{"formula": "MgZn2-type ScOs2", "xc": "DFT-r2SCAN", "colour CIELAB (L*)": 83, "colour CIELAB (a*)": -1, "colour CIELAB (b*)": 4, "colour CIELAB (C*)": 4}
{"formula": "BaSrZnGe", "sg": "F-43m", "xc": "DFT-r2SCAN", "colour CIELAB (L*)": 80, "colour CIELAB (a*)": -2, "colour CIELAB (b*)": -10, "colour CIELAB (C*)": 10}